First-principles data

r2SCAN+rVV10 with HSE06 band edges gives hexagonal Pd$_{2}$Ge(10$\bar{1}$0)/tetragonal CuAlS$_{2}$(101) (remark: this method failed a lab check: a barrier's change between two metals on one substrate) an E$_{c}$ − E$_{F}$ at the interface of 1.93 eV and an E$_{F}$ − E$_{v}$ at the interface of 1.21 eV.
r2SCAN with HSE06 band edges predicts that NiSi2 on Ga2AsSb(001) (remark: this method failed a lab check: a barrier's change between two contacts on one III–V crystal; this method failed a lab check: a barrier's change between two nitrides or other such compounds on Si or Ge) has an E$_{c}$ − E$_{F}$ at the interface of 0.16 eV and an E$_{F}$ − E$_{v}$ at the interface of 0.26 eV.
r2SCAN with HSE06 band edges gives a film of TiSb$_{2}$ on Si(111) (remark: this method failed its lab check) an E$_{c}$ − E$_{F}$ at the interface of 0.41 eV and an E$_{F}$ − E$_{v}$ at the interface of 0.71 eV.
r2SCAN+rVV10 with HSE06 band edges predicts that Ni(111)/PbF$_{2}$(111) has an E$_{c}$ − E$_{F}$ at the interface of 2.31 eV.
r2SCAN with HSE06 band edges gives a film of V$_{5}$Si$_{3}$ on Si(110), with Mg segregated at the interface (remark: this method failed its lab check) an E$_{c}$ − E$_{F}$ at the interface of 0.35 eV and an E$_{F}$ − E$_{v}$ at the interface of 0.77 eV.
r2SCAN with HSE06 band edges predicts that W on AlSb(110) (remark: this method failed a lab check: a barrier's change between two contacts on one III–V crystal; this method failed a lab check: a barrier's change between two nitrides or other such compounds on Si or Ge) has an E$_{c}$ − E$_{F}$ at the interface of 0.84 eV and an E$_{F}$ − E$_{v}$ at the interface of 0.73 eV.
r2SCAN+rVV10 with HSE06 band edges gives In(101) on SnO2-ended BaSnO3(001) (cubic perovskite structure) an E$_{c}$ − E$_{F}$ at the interface of -0.32 eV.
r2SCAN+rVV10 with HSE06 band edges gives Pmmn TaNi3(010) on I-42m Cu2CdGeTe4(001) (remark: this method failed a lab check: a barrier's change between two metals on one substrate) an E$_{c}$ − E$_{F}$ at the interface of 0.18 eV and an E$_{F}$ − E$_{v}$ at the interface of 0.35 eV.
r2SCAN with HSE06 band edges gives a film of TaB on c-BN(110) (remark: this method failed its lab check) an E$_{c}$ − E$_{F}$ at the interface of 3.16 eV and an E$_{F}$ − E$_{v}$ at the interface of 2.62 eV.
r2SCAN+rVV10 with HSE06 band edges predicts that Pm-3m MgPd(100) on Fd-3m Lu2Ti2O7(100) (remark: this method failed a lab check: a barrier's change between two metals on one substrate) has an E$_{c}$ − E$_{F}$ at the interface of 0.84 eV and an E$_{F}$ − E$_{v}$ at the interface of 3.43 eV.
r2SCAN+rVV10 with HSE06 band edges predicts that I4/m Ti5Se4(110) on P63/mmc MoS2(0001) (remark: this method failed a lab check: a barrier's change between two metals on one substrate) has an E$_{c}$ − E$_{F}$ at the interface of 0.29 eV and an E$_{F}$ − E$_{v}$ at the interface of 1.16 eV.
r2SCAN with hybrid band edges gives the a-SiO$_{1.45}$N$_{0.36}$/3C-SiC heterojunction (remark: a learned potential made the glass; this method failed its lab check) a ΔE$_{c}$ (SiO1.45N0.36 minus 3C-SiC) of 3.567 eV and a ΔE$_{v}$ (barrier for holes from 3C-SiC into SiO1.45N0.36) of 1.606 eV.
r2SCAN with HSE06 band edges predicts that a film of Mg on GaN(0001) (remark: this method failed its lab check) has an E$_{c}$ − E$_{F}$ at the interface of 1.28 eV and an E$_{F}$ − E$_{v}$ at the interface of 1.88 eV. Measurements on Mg on GaN find a Schottky barrier for electrons of 0.77 eV (n-type, ion sputtered and annealed, XPS) and a Schottky barrier for holes of 1.92 eV (ion sputtered and annealed surface, XPS).
r2SCAN with HSE06 band edges predicts that ZrCr2 on Ge(110) (remark: this method failed its lab check) has an E$_{c}$ − E$_{F}$ at the interface of 0.62 eV and an E$_{F}$ − E$_{v}$ at the interface of 0.03 eV.
r2SCAN with HSE06 band edges gives a film of YCo$_{3}$ on 4H-SiC(000$\bar{1}$) (remark: this method failed its lab check) an E$_{c}$ − E$_{F}$ at the interface of 2.03 eV and an E$_{F}$ − E$_{v}$ at the interface of 1.11 eV.
r2SCAN with HSE06 band edges gives a film of TaAl$_{3}$ on Si(110) (remark: this method failed its lab check) an E$_{c}$ − E$_{F}$ at the interface of 0.47 eV and an E$_{F}$ − E$_{v}$ at the interface of 0.65 eV.
r2SCAN+rVV10 with HSE06 band edges gives cubic Sc$_{3}$InN(111)/orthorhombic SiS$_{2}$(100) (remark: this method failed a lab check: a barrier's change between two metals on one substrate) an E$_{c}$ − E$_{F}$ at the interface of 1.33 eV and an E$_{F}$ − E$_{v}$ at the interface of 2.55 eV.
r2SCAN with HSE06 band edges gives a film of ScCu on AlN(000$\bar{1}$) (remark: this method failed its lab check) an E$_{c}$ − E$_{F}$ at the interface of 1.48 eV and an E$_{F}$ − E$_{v}$ at the interface of 4.12 eV.
r2SCAN+rVV10 with HSE06 band edges gives orthorhombic NiSi(001)/orthorhombic FeP$_{2}$(010) (remark: this method failed a lab check: a barrier's change between two metals on one substrate) an E$_{c}$ − E$_{F}$ at the interface of 0.31 eV and an E$_{F}$ − E$_{v}$ at the interface of 1.30 eV.
r2SCAN with HSE06 band edges predicts that a film of Fe$_{3}$Ga on ZnO(0001) (remark: this method failed its lab check) has an E$_{c}$ − E$_{F}$ at the interface of -0.29 eV and an E$_{F}$ − E$_{v}$ at the interface of 2.79 eV.
r2SCAN+rVV10 with HSE06 band edges predicts that Pnma SrNbO3(010) on P63/mmc MoSe2(0001) (remark: this method failed a lab check: a barrier's change between two metals on one substrate) has an E$_{c}$ − E$_{F}$ at the interface of 0.46 eV and an E$_{F}$ − E$_{v}$ at the interface of 0.94 eV.
r2SCAN with HSE06 band edges gives a film of Sc$_{3}$Si$_{5}$ on AlN(000$\bar{1}$) (remark: this method failed its lab check) an E$_{c}$ − E$_{F}$ at the interface of 1.91 eV and an E$_{F}$ − E$_{v}$ at the interface of 3.70 eV.
r2SCAN+rVV10 with HSE06 band edges predicts that Bi(0001) on Y2Si2O7(110) (thortveitite structure) has an E$_{c}$ − E$_{F}$ at the interface of 3.11 eV.
r2SCAN+rVV10 with HSE06 band edges gives cubic RuAl(110)/tetragonal AgInTe$_{2}$(110) (remark: this method failed a lab check: a barrier's change between two metals on one substrate) an E$_{c}$ − E$_{F}$ at the interface of 0.31 eV and an E$_{F}$ − E$_{v}$ at the interface of 0.48 eV.